Compound & Symmetry & Method & Result \\
\hline
TlCeTeS & R3m & r2SCAN+rVV10 & conduction-band density-of-states effective mass 15 m_e; effective DOS N$_c$ (T = 300 K) 1.5e+21 cm⁻³; separation between the lowest conduction band and the next one of the same spin 0.06 eV; density-of-states mass m$_d$* for holes 23 m_e; N$_v$ at 300 K 2.7e+21 cm⁻³; spacing between the uppermost valence band and the next one of like spin 0.58 eV \\
BaUO$_4$ & Pbcm & r2SCAN meta-GGA & conduction-band density-of-states effective mass 24 m_e; effective DOS N$_c$ (T = 300 K) 3e+21 cm⁻³; splitting between the lowest and second-lowest conduction bands 0.00 eV; m$_h$ 2.7 m_e; density-of-states mass m$_d$* for holes 3.5 m_e; N$_v$ at 300 K 1.7e+20 cm⁻³ \\
Cs$_4$(HSeO$_4$)(HSO$_4$)$_3$ & P1 & r2SCAN meta-GGA & conduction-band density-of-states effective mass 1.2 m_e; effective DOS N$_c$ (T = 300 K) 3.2e+19 cm⁻³; splitting between the lowest and second-lowest conduction bands 1.70 eV; m$_h$ 45 m_e; density-of-states mass m$_d$* for holes 17 m_e; N$_v$ at 300 K 1.8e+21 cm⁻³ \\
Ba5TeS4 & C2/m & r2SCAN+rVV10 & conduction-band density-of-states effective mass 1.0 m_e; effective DOS N$_c$ (T = 300 K) 2.7e+19 cm⁻³; splitting between the lowest and second-lowest conduction bands 0.92 eV; m$_h$ 1.0 m_e; density-of-states mass m$_d$* for holes 1.5 m_e; N$_v$ at 300 K 4.4e+19 cm⁻³ \\
NaMnPaN$_3$ & C2/m & r2SCAN meta-GGA & conduction-band density-of-states effective mass 3.6 m_e; effective DOS N$_c$ (T = 300 K) 1.7e+20 cm⁻³; separation between the lowest conduction band and the next one of the same spin 0.41 eV; m$_h$ 2.3 m_e; density-of-states mass m$_d$* for holes 4.7 m_e; N$_v$ at 300 K 2.6e+20 cm⁻³ \\
Sr$_3$BiN & P6$_3$/mmc & r2SCAN+rVV10 & conduction-band density-of-states effective mass 0.12 m_e; effective DOS N$_c$ (T = 300 K) 9.8e+17 cm⁻³; splitting between the lowest and second-lowest conduction bands 0.69 eV; m$_h$ 0.23 m_e; density-of-states mass m$_d$* for holes 0.28 m_e; N$_v$ at 300 K 3.7e+18 cm⁻³ \\
LiPbMoF6 & P-31c & r2SCAN+U & conduction-band density-of-states effective mass 1.6 m_e; effective DOS N$_c$ (T = 300 K) 5.3e+19 cm⁻³; separation between the lowest conduction band and the next one of the same spin 0.32 eV; separation between E$_c$↑ and E$_c$↓ 0.22 eV; m$_h$ 2.8 m_e; density-of-states mass m$_d$* for holes 2.7 m_e \\
Ca$_2$NF & R-3m & r2SCAN meta-GGA & conduction-band density-of-states effective mass 0.49 m_e; effective DOS N$_c$ (T = 300 K) 8.5e+18 cm⁻³; splitting between the lowest and second-lowest conduction bands 2.53 eV; m$_h$ 6.3 m_e; density-of-states mass m$_d$* for holes 31 m_e; N$_v$ at 300 K 4.3e+21 cm⁻³ \\
Tl₂CoMnCl₆ & P1̄ & r2SCAN+U & conduction-band density-of-states effective mass 7.7 m_e; effective DOS N$_c$ (T = 300 K) 5.4e+20 cm⁻³; separation between the lowest conduction band and the next one of the same spin 0.09 eV; separation between E$_c$↑ and E$_c$↓ 1.38 eV; m$_h$ 4.6 m_e; density-of-states mass m$_d$* for holes 7.7 m_e \\
cubic perovskite RbMgF3 & Pm-3m & r2SCAN meta-GGA & conduction-band density-of-states effective mass 0.48 m_e; effective DOS N$_c$ (T = 300 K) 8.3e+18 cm⁻³; splitting between the lowest and second-lowest conduction bands 2.21 eV; m$_h$ 4.2 m_e; density-of-states mass m$_d$* for holes 14 m_e; N$_v$ at 300 K 1.4e+21 cm⁻³ \\
AgCdInF6 & P42nm & r2SCAN meta-GGA & conduction-band density-of-states effective mass 0.46 m_e; effective DOS N$_c$ (T = 300 K) 7.9e+18 cm⁻³; splitting between the lowest and second-lowest conduction bands 1.60 eV; m$_h$ 4.9 m_e; density-of-states mass m$_d$* for holes 21 m_e; N$_v$ at 300 K 2.5e+21 cm⁻³ \\
Ca$_2$CeO$_4$ & Pbam & r2SCAN meta-GGA & conduction-band density-of-states effective mass 24 m_e; effective DOS N$_c$ (T = 300 K) 2.9e+21 cm⁻³; splitting between the lowest and second-lowest conduction bands 0.00 eV; m$_h$ 4.3 m_e; density-of-states mass m$_d$* for holes 4.9 m_e; N$_v$ at 300 K 2.7e+20 cm⁻³ \\
Al$_4$Si$_2$O$_8$(OH)F$_3$ & Pc & r2SCAN meta-GGA & conduction-band density-of-states effective mass 0.45 m_e; effective DOS N$_c$ (T = 300 K) 7.6e+18 cm⁻³; splitting between the lowest and second-lowest conduction bands 1.91 eV; m$_h$ 4.1 m_e; density-of-states mass m$_d$* for holes 4.5 m_e; N$_v$ at 300 K 2.4e+20 cm⁻³ \\
Tl2ReI2Cl4 & C2/m & r2SCAN+rVV10 & conduction-band density-of-states effective mass 6.5 m_e; effective DOS N$_c$ (T = 300 K) 4.2e+20 cm⁻³; separation between the lowest conduction band and the next one of the same spin 0.00 eV; m$_h$ 1.9 m_e; density-of-states mass m$_d$* for holes 3.4 m_e; N$_v$ at 300 K 1.6e+20 cm⁻³ \\
Na$_3$MnNp$_2$N$_6$ & C2/m & r2SCAN meta-GGA & conduction-band density-of-states effective mass 3.0 m_e; effective DOS N$_c$ (T = 300 K) 1.3e+20 cm⁻³; separation between the lowest conduction band and the next one of the same spin 0.29 eV; m$_h$ 10 m_e; density-of-states mass m$_d$* for holes 7.4 m_e; N$_v$ at 300 K 5.1e+20 cm⁻³ \\
KIrTeO$_6$ & Imma & r2SCAN meta-GGA & conduction-band density-of-states effective mass 1.3 m_e; effective DOS N$_c$ (T = 300 K) 3.8e+19 cm⁻³; separation between the lowest conduction band and the next one of the same spin 0.00 eV; m$_h$ 3.0 m_e; density-of-states mass m$_d$* for holes 4.0 m_e; N$_v$ at 300 K 2e+20 cm⁻³ \\
C$_{10}$H$_{10}$Cl$_4$N$_6$Zn & Cmc2$_1$ & r2SCAN+rVV10 & conduction-band density-of-states effective mass 16 m_e; effective DOS N$_c$ (T = 300 K) 1.6e+21 cm⁻³; splitting between the lowest and second-lowest conduction bands 0.00 eV; m$_h$ 11 m_e; density-of-states mass m$_d$* for holes 12 m_e; N$_v$ at 300 K 9.8e+20 cm⁻³ \\
RbCoIrCl$_6$ & C2 & r2SCAN+U+rVV10 & conduction-band density-of-states effective mass 23 m_e; effective DOS N$_c$ (T = 300 K) 2.8e+21 cm⁻³; separation between the lowest conduction band and the next one of the same spin 0.28 eV; separation between E$_c$↑ and E$_c$↓ 0.30 eV; m$_h$ 6.3 m_e; density-of-states mass m$_d$* for holes 5.7 m_e \\
K$_2$PrIO$_6$ & Fm-3m & r2SCAN meta-GGA & conduction-band density-of-states effective mass 0.96 m_e; effective DOS N$_c$ (T = 300 K) 2.4e+19 cm⁻³; splitting between the lowest and second-lowest conduction bands 2.77 eV; m$_h$ 2.9 m_e; density-of-states mass m$_d$* for holes 11 m_e; N$_v$ at 300 K 9e+20 cm⁻³ \\
Mg(VO)$_2$(PO$_4$)$_2$ & C2 & r2SCAN+U & conduction-band density-of-states effective mass 9.4 m_e; effective DOS N$_c$ (T = 300 K) 7.3e+20 cm⁻³; separation between the lowest conduction band and the next one of the same spin 0.00 eV; separation between E$_c$↑ and E$_c$↓ 0.71 eV; m$_h$ 5.9 m_e; density-of-states mass m$_d$* for holes 3.7 m_e \\
K$_6$Po$_2$O & P-3m1 & r2SCAN+rVV10 & conduction-band density-of-states effective mass 0.25 m_e; effective DOS N$_c$ (T = 300 K) 3.2e+18 cm⁻³; splitting between the lowest and second-lowest conduction bands 2.16 eV; m$_h$ 3.3 m_e; density-of-states mass m$_d$* for holes 4.3 m_e; N$_v$ at 300 K 2.2e+20 cm⁻³ \\
AlNpO$_3$ & R-3c & r2SCAN meta-GGA & conduction-band density-of-states effective mass 2.0 m_e; effective DOS N$_c$ (T = 300 K) 7e+19 cm⁻³; separation between the lowest conduction band and the next one of the same spin 0.00 eV; m$_h$ 11 m_e; density-of-states mass m$_d$* for holes 11 m_e; N$_v$ at 300 K 9.4e+20 cm⁻³ \\
HfTe$_4$Cl$_6$ & P-1 & r2SCAN+rVV10 & conduction-band density-of-states effective mass 2.3 m_e; effective DOS N$_c$ (T = 300 K) 8.5e+19 cm⁻³; splitting between the lowest and second-lowest conduction bands 1.08 eV; m$_h$ 2.5 m_e; density-of-states mass m$_d$* for holes 4.7 m_e; N$_v$ at 300 K 2.5e+20 cm⁻³ \\
CsNaPtAs$_2$ & Cmcm & r2SCAN+rVV10 & conduction-band density-of-states effective mass 2.4 m_e; effective DOS N$_c$ (T = 300 K) 9.2e+19 cm⁻³; splitting between the lowest and second-lowest conduction bands 0.10 eV; m$_h$ 0.40 m_e; density-of-states mass m$_d$* for holes 1.3 m_e; N$_v$ at 300 K 3.6e+19 cm⁻³ \\